Computed values

pseudomorphic Si0.5Ge0.5 on Si(001), Ge atom (bonded to 4 Si at 2.39 to 2.40 Å; 3.9 Å from the defect's centre; 0.7 Å into the Si0.5Ge0.5 from the interface) at a Si vacancy (charge 0; 3.5 Å into the Si0.5Ge0.5 from the interface) in a stack
functional: HSE06 ΔSCF
remark: atoms' shifts narrowly missed their lab check; one small model of the interface
E<sub>B</sub>(Ge 2p) − ⟨E<sub>B</sub>⟩(Ge 2p inside defect-free Si<sub>0.5</sub>Ge<sub>0.5</sub>): -0.09 eV